First-principles data

Compound & Space group & Case & Theory & Remark & Result & experiment \\
\hline
Al2PAs & R3m & Ge substituting for Al (next to 1 As and 3 P), under +4.5% of biaxial strain in the (0001) plane ({111} on the underlying cubic axes), 1 in 14 & BLYP & doubtful: it includes the strain energy of another functional's geometry & substitutional energy 2.4 eV & - \\
Ag$_3$Au & - & film, in (111) orientation,, ~7 Å thick & PBE & - & work function Φ 4.7 eV & - \\
rock-salt ScN & Fm-3m & (001) surface, 18.0 Å film & HSE06 & - & calculated energy gap 0.9 eV & bulk ScN (Fm-3m): band gap 0.9 eV \\
Ga$_2$AlInO$_6$ & Cm, No. 8 & - & PBEsol & - & average distance from Ga to its 4 nearest neighbors 1.856 angstrom; average distance from Al to its 4 nearest neighbors 1.926 angstrom & - \\
tetragonal Mg$_2$AlN$_2$I & #119 & neutral Mg-on-Al antisite defect (Mg$_{\mathrm{Al}}$), supercell of 30 atoms & r2SCAN & - & average displacement of first-nearest-neighbor atoms away from the defect site 0.181 angstrom; maximum host-atom displacement Δr$_{max}$ 0.184 angstrom & - \\
RbMnTe2 & I-4m2 & (100) surface, 4.3 Å film & AM05 & - & net spin moment 1.0 μB/atom & - \\
(11$\bar{2}$0) rhombohedral CuInO$_2$ surface & #160 & slab thickness = 3.5 Å & vdW-DF-cx & - & VBM depth below vacuum 5.1 eV & - \\
NiAg3In8 & P422 & - & SevenNet-0 (machine-learned potential) & - & polycrystalline shear modulus in the Voigt-Reuss-Hill approximation 2.66 GPa; VRH Young's modulus 7.86 GPa; highest phonon frequency at q = 0 for the cell used in the calculation 128.2 1/cm; excess enthalpy over a mechanical mixture of I4/mcm AgIn$_2$ and I4/mcm NiIn$_2$ 18.56 meV/atom; Poisson's ratio from the Hill-averaged bulk and shear moduli 0.475 & - \\
MgGeN2 & R3m & (11-20) surface, 4.8 Å film & PBEsol & - & surface energy γ 1.4 J m⁻² & - \\
ZrSi2N4 & Imma & - & PET-OMAD-S (machine-learned potential) & - & volume per atom 10 A^3/atom & - \\
(11$\bar{2}$0) trigonal NbVN$_2$ surface & #156 & slab thickness = 6.1 Å & PBEsol & - & average nearest-neighbor distance ⟨d$_{NN}$⟩ 1.884 angstrom; geometric slab thickness excluding atomic radii 4.859 angstrom; separation of the closest pair of atoms 1.782 angstrom & - \\
(010) orthorhombic Cd$_2$HgSeTe$_2$ surface & #44 & slab thickness = 4.6 Å & PBE & - & conduction band minimum below the vacuum level 3.8 eV & - \\